DFT results

Ru(CH2CHCHCH2)(PhEt) adsorbed on Ru(0001) precovered with 7.5 H per nm², 1.59 nm² cell, PhEt: ethylbenzene by optB88-vdW//rev-vdW-DF2 (remark: the same calculation in rev-vdW-DF2 missed its lab check on clean surfaces; a bond is so stretched that an adsorbate may be little more than its pieces) -> change in adsorption energy from the clean surface (positive if weaker) 0.28 eV